Calculations on PtSSe (C2/m, no. 12) with PET-MAD-S 1.6 (machine-learned potential) (remark: doubtful: it includes the strain energy of another functional's geometry) yield a formation energy of -0.46 eV per atom.
With HSE06, we obtain for the (10-10) surface of Mg3RhAl3Si2 (P-62m) (17.4 Å film) a D(E) averaged from about 0.2 eV below to about 0.2 eV above EF of 0.285 states/eV per atom.
With PET-OMat-S (machine-learned potential), we obtain for Fe5Ni3Ir3Ga (C2) a V/N of 11.9 Å³ per atom.
With PET-OMat-S (machine-learned potential), we obtain for In_Mg in As4MgSn2Zn (I-4, no. 82) (substituted fraction x = 1/5) a substitution energy of 0.57 eV.
Calculations on TaPdTe2 (P21/c) with rVV10 yield a lowest zone-centre optic mode frequency (negative when imaginary) of 44.18 cm-1.
Calculations on Fe2MgMnN (P4/mmm, no. 123) with r2SCAN+rVV10 yield a V/N of 12.0 Å³ per atom.
With PET-MAD-S 1.6 (machine-learned potential), we obtain for NiTi (100) (P21/m, no. 11) (slab thickness = 11.3 Å) a γ_surf of 2.40 J/m2.
With r²SCAN, we obtain for Sc_Ta in Mo2Ta2W3 (C2/m, no. 12) (doped with 12.5% scandium) a D(E) averaged from about 0.4 eV below to about 0.4 eV above EF of 0.487 states/eV per atom.
Calculations on AuCu2Zn (110) (Pmmm, no. 47) (slab thickness = 8.7 Å) with r²SCAN yield a γ_surf of 1.12 J/m2.
Calculations on Cs2CuAuCl6 (I4/mmm) with PBEsol yield a CBM effective mass of 0.27 m_0.
With MACE-MPA-0 (machine-learned potential), we obtain for the (11-20) surface of Hg2Zn3Se3Te2 (R3m) (4.2 Å film) a γ_surf of 0.10 J/m2.
Calculations on a (110) slab of Sc2ZnZr (film thickness ~9 Å, plane indexed on the ordered lattice, Y replacing the outermost Sc atoms) with r²SCAN yield a D(E) averaged from about 0.2 eV below to about 0.2 eV above EF of 1.040 states/eV per atom.
Calculations on ordered Cs0.2Rb0.8Br (010) (Immm, no. 71) (slab thickness = 10.4 Å) with SCAN+rVV10 (remark: doubtful: it includes the strain energy of another functional's geometry) yield a γ_surf of 0.15 J/m2.
With rev-vdW-DF2, we obtain for Ta_La in double perovskite GeLa2MgO6 (substituted fraction x = 1/6) a calculated largest Eg near the Fermi energy of 2.015 eV and a calculated E_gap (HOMO-LUMO) of 2.015 eV.
Calculations on the (11-20) surface of CsBrF6 (R-3m) (14.4 Å film) with HSE06 yield an E_vac − E_CBM of 4.04 eV.
Calculations on Va_Cd (q = 0) (site 4 of 5) in Cd5Hg3Se6Te2 (P1, no. 1) (32-atom supercell, elemental reference states) with vdW-DF-C09 (remark: doubtful: it includes the strain energy of another functional's geometry) yield a defect formation enthalpy ΔHf of 2.64 eV.
Calculations on Mn_Co (q = 0) in CoFeMnNi (I-4m2, no. 119) (32 atoms per supercell) with PBEsol (remark: doubtful) yield a D(E) averaged from about 0.4 eV below to about 0.4 eV above EF of 1.271 states/eV per atom, a degree of spin polarisation around EF of 26.52 %, a total spin moment ms of the cell of 29.82 μB and a maximum atom-resolved spin moment of 1.922 μB.
With r²SCAN, we obtain for Pd5AgZn4 (P4/mmm) an a-axis length of 2.914 angstrom and a c-axis lattice parameter of 16.89 angstrom.
With LDA, we obtain for the (11-20) surface of SrPbSe2 (R-3m) (8.7 Å film) (remark: doubtful: it includes the strain energy of another functional's geometry) a γ_surf of 0.67 J/m2.
With HSE06, we obtain for Ba_La (6-fold site) in Al4La3Si6 (P-3m1, no. 164) (substituted fraction x = 1/12) a D(E) averaged from about 0.4 eV below to about 0.4 eV above EF of 0.273 states/eV per atom.
With PBEsol, we obtain for a (001) slab of IrNb (roughly 10 Å in thickness, outermost Nb sites occupied by V) a calculated energy gap of 0.00 eV.
With BLYP, we obtain for MgTi4InC2 (P-6m2) a D(E) averaged from about 0.4 eV below to about 0.4 eV above EF of 0.625 states/eV per atom.
With r2SCAN+SOC, we obtain for Hf_Zn (q = 0) in HfRhScZn (F-43m, no. 216) (32 atoms per supercell) a D(E) averaged from about 0.4 eV below to about 0.4 eV above EF of 0.708 states/eV per atom.
Calculations on Ni_i (q = 0) in AsNiZn (P4/nmm, no. 129) (24 atoms per supercell) with HSEsol yield a D(E) averaged from about 0.4 eV below to about 0.4 eV above EF of 0.302 states/eV per atom.
Calculations on the (110) surface of MgSnN2 (I-42d) (6.8 Å film) with r²SCAN yield a VBM depth below vacuum of 5.30 eV.
With optB86b-vdW, we obtain for Ge2Sc (100) (Cmcm, no. 63) (slab thickness = 3.9 Å) (remark: doubtful: it includes the strain energy of another functional's geometry) a γ_surf of 1.55 J/m2.
With vdW-DF, we obtain for a vanadium atom occupying a Ta lattice site in β-Li3O4Ta (substituted fraction x = 1/4) (remark: doubtful: it includes the strain energy of another functional's geometry) a substitution energy of 1.87 eV.
Calculations on BeS2Zn (010) (Cm, no. 8) (slab thickness = 7.2 Å) with HSE06 yield an E_vac − E_CBM of 2.77 eV.
Calculations on CuGaPt4 (100) (C2/m, no. 12) (slab thickness = 5.5 Å) with HSE06 (remark: doubtful: it includes the strain energy of another functional's geometry) yield a γ_surf of 1.75 J/m2.
With PET-OMat-S (machine-learned potential), we obtain for In4NiPt2 (R-3m, no. 166) a bulk modulus K of 89 GPa.
With PBEsol+DMFT, we obtain for Cu substituting for Zn (site 1 of 4) in ZrTi3Zn8 (P3m1) (1 in 24) a maximum dynamically screened moment of a d shell in the paramagnetic state of 1.006 μB and a largest instantaneous d-shell moment m_inst of 1.932 μB.
With HSE06, we obtain for Si_Sn (site 2 of 2) in As4BeCdSn2 (I-4, no. 82) (substituted fraction x = 1/8) (remark: doubtful: it includes the strain energy of another functional's geometry) a substitution energy of -0.02 eV.